When rhombohedral Sb2Se3 (space group R-3m) is calculated with r²SCAN+rVV10, the mass density is 5.87 g cm⁻³, the decomposition energy ΔEd (compound minus competing phases) is 17 meV atom⁻¹ and the cohesive energy (E_coh) is 3.01 eV/atom. When Sb2Se3 (Pnma) is measured, the cohesive energy is 2.82 eV per atom (heats of formation). When Sb2Se3 (orthorhombic, Pnma) is measured, the density is 5.81 g/cm³.
We ran HSE06 hybrid DFT on Ge3Mo2Te (space group Cm) and found that its mass density is 8.40 g cm⁻³ and its decomposition energy ΔEd (compound minus competing phases) is 207 meV atom⁻¹.
When Pb3Sc (space group Pm-3m) is calculated with r2SCAN meta-GGA, the mass density is 10.12 g cm⁻³, the decomposition energy ΔEd (compound minus competing phases) is 97 meV atom⁻¹, the cohesive energy (E_coh) is 3.28 eV/atom and the DOS(EF) is 0.71 per eV per atom.
We ran r2SCAN meta-GGA on AcB3O9Ra3 (space group R-3) and found that its mass density is 6.87 g cm⁻³, its decomposition energy ΔEd (compound minus competing phases) is 1 meV atom⁻¹ and its cohesive energy (E_coh) is 6.30 eV/atom.
When Pt3Zr (space group P6_3/mmc) is calculated with r²SCAN+rVV10, the mass density is 17.42 g cm⁻³, the decomposition energy ΔEd (compound minus competing phases) is 21 meV atom⁻¹, the cohesive energy (E_coh) is 7.18 eV/atom and the DOS(EF) is 0.171 per eV per atom.
When AgOs3Re2 (space group P-6m2) is calculated with r²SCAN+rVV10, the mass density is 19.87 g cm⁻³, the decomposition energy ΔEd (compound minus competing phases) is 155 meV atom⁻¹, the cohesive energy (E_coh) is 7.41 eV/atom and the DOS(EF) is 0.40 per eV per atom.
We ran DFT-LDA on LiMg2PSb (space group Cmcm) and found that its mass density is 3.20 g cm⁻³, its decomposition energy ΔEd (compound minus competing phases) is 82 meV atom⁻¹ and its DOS(EF) is 0.08 per eV per atom.
We ran r2SCAN meta-GGA on InLiO6Ti2 (space group R32) and found that its mass density is 4.94 g cm⁻³ and its cohesive energy (E_coh) is 5.76 eV/atom.
We ran r2SCAN meta-GGA on Ge13Os4Pr3 (space group Pm-3n) and found that its mass density is 9.22 g cm⁻³, its decomposition energy ΔEd (compound minus competing phases) is 81 meV atom⁻¹ and its DOS(EF) is 0.43 per eV per atom.
When ScSe2Tl (space group R-3m) is calculated with r²SCAN+rVV10, the mass density is 6.58 g cm⁻³, the decomposition energy ΔEd (compound minus competing phases) is -45 meV atom⁻¹ and the cohesive energy (E_coh) is 4.44 eV/atom.
When Nb4MoGaSn2 (space group I4/mcm) is calculated with r²SCAN+rVV10, the mass density is 8.99 g cm⁻³, the decomposition energy ΔEd (compound minus competing phases) is 28 meV atom⁻¹, the cohesive energy (E_coh) is 5.61 eV/atom and the DOS(EF) is 0.51 per eV per atom.
When H6IrY (space group R-3m) is calculated with r2SCAN meta-GGA, the mass density is 7.13 g cm⁻³, the decomposition energy ΔEd (compound minus competing phases) is -43 meV atom⁻¹ and the cohesive energy (E_coh) is 3.68 eV/atom.
When CaHf2O6Pt (space group Cmmm) is calculated with r²SCAN+rVV10, the mass density is 8.94 g cm⁻³ and the cohesive energy (E_coh) is 6.94 eV/atom.
We ran r2SCAN meta-GGA on Ca4In2Te5 (space group R-3m) and found that its mass density is 4.77 g cm⁻³, its decomposition energy ΔEd (compound minus competing phases) is 26 meV atom⁻¹ and its cohesive energy (E_coh) is 3.69 eV/atom.
We ran r2SCAN meta-GGA on Ta2O5 (space group Pmmn) and found that its mass density is 7.59 g cm⁻³, its decomposition energy ΔEd (compound minus competing phases) is 13 meV atom⁻¹ and its cohesive energy (E_coh) is 7.34 eV/atom. As measured, Ta2O5 (phase not stated) has a density of 8.2 g/cm³ (given as specific gravity) and a cohesive energy of 7.16 eV per atom (atomization enthalpy at 298 K, from measured heats, thermochemical cycle).
When As3Os (space group Im-3) is calculated with r2SCAN meta-GGA, the mass density is 8.82 g cm⁻³, the decomposition energy ΔEd (compound minus competing phases) is 111 meV atom⁻¹, the cohesive energy (E_coh) is 4.28 eV/atom and the DOS(EF) is 0.89 per eV per atom.